r²SCAN run on As2 Ba1 Pt2 in P2_1/m finished: real part of the dielectric constant at a wavelength of 633 nm = -2.3, imaginary permittivity ε″ at 633 nm = 11